Calculated properties

Calculations on the etch step (*O)3SiF + H2O(g) → (*O)2SiF(OH) + *OH (H2O breaking the Si-O back bond) on hydroxylated α-cristobalite SiO2(101) surface with a single-silanol density of 4.9 OH/nm² (A = 1.63 nm² per surface cell) with transition-state theory on RPBE//r2SCAN+rVV10 (remark: r2SCAN+rVV10 missed its lab check on barriers; a higher saddle may lie on the way) yield a log10 of the rate of crossing the barrier in s⁻¹ (from the gas at 1 Torr, per free site, 25 °C) of -24.6, a log10 of the rate of crossing the barrier in s⁻¹ (from the gas at 1 Torr, per free site, 250 °C) of -13.1, a log10 of the rate of crossing the barrier in s⁻¹ (from the gas at 1 Torr, per free site, 600 °C) of -6.9, a log10 of the rate constant of crossing the barrier in s⁻¹ (from the adsorbed state, 25 °C) of -18.7, a log10 of the rate constant of crossing the barrier in s⁻¹ (from the adsorbed state, 250 °C) of -5.4 and a log10 of the rate constant of crossing the barrier in s⁻¹ (from the adsorbed state, 600 °C) of 1.6. With optB86b-vdW on r2SCAN geometries, we obtain for a ruthenium interstitial in hexagonal titanium silicide Ti5Si3 (space group P63/mcm, #193) (remark: not checked against measurements) a solution energy (against bulk Ru) of 1.02 eV. Calculations on the gas-phase dissociative ionization e⁻ + InMe2(OH) → InMe2⁺ + OH + 2 e⁻ with CCSD(T)//ωB97X-D3(BJ) (remark: not checked against measurements) yield a thermochemical threshold energy at 0 K of 9.90 eV. With harmonic transition-state theory on optB88-vdW//rev-vdW-DF2, we obtain for the formation of Ir(CH3C(O)CC(CH3)O)(acac)* and OH* from Ir(acac)2* and O* on Ir(111) (acac: acetylacetonate) (remark: the same calculation in rev-vdW-DF2 missed its lab check on barriers; the barrier may be too low, as DFT didn't follow the whole path) a log10 of the forward rate constant in s⁻¹ (200 °C, per site at unit coverages) of -4.1, a log10 of the forward rate constant in s⁻¹ (300 °C, per site at unit coverages) of -1.3, a log10 of the forward rate constant in s⁻¹ (400 °C, per site at unit coverages) of 0.7 and a log10 of the backward rate constant in s⁻¹ (300 °C, per site at unit coverages) of -3.8. With DFT (PBEsol), we obtain for the Ru vacancy on Al/Ru-terminated Os2Al3-type Ru2Al3(103) (ideal cut, lowest-energy termination) (remark: not checked against measurements; uses lower magnetic states in which it wasn't relaxed) an effective formation energy (against the bulk, stoichiometric crystal at 300 °C) of 0.19 eV. With RPBE on r2SCAN geometries, we obtain for Mg_W at the (112) CTB in cubic W (space group Im-3m, #229) (remark: not checked against measurements; the reference site may not be converged) a segregation energy (on the site nearest the fault plane, negative if bound) of 0.075 eV and a segregation energy (on the lowest site near the fault, negative if bound) of -0.116 eV. Calculations on an O atom (neighbours In at 2.09 Å (which has 5 O), In at 2.12 Å (5 O), In at 2.21 Å (6 O)) in In2O3 (amorphous) (sample 3, generated by quenching, no defect introduced, smeared by 1 eV, energy axis anchored to the peak position measured for ZnO) with r2SCAN with half a core hole (remark: not checked against measurements; a learned potential made the glass) yield a peak cross-section of the O K-edge absorption (1st of 2 peaks) of 0.97 Mb and a peak cross-section of the O K-edge absorption (2nd of 2 peaks) of 0.99 Mb. Calculations on initially bare wurtzite ZnO(10-10) after replacing 6.0 O per nm² by 2 Cl apiece (A = 1.34 nm² per surface cell) with r2SCAN+rVV10 (remark: from a provisional projection) yield a mean ICOHP of the intact back bonds to O before the modification (surface Zn bonded to 1 Cl of the added atoms) of -2.23 eV and a mean ICOHP of the intact back bonds to O after the modification (surface Zn bonded to 1 Cl of the added atoms) of -1.99 eV.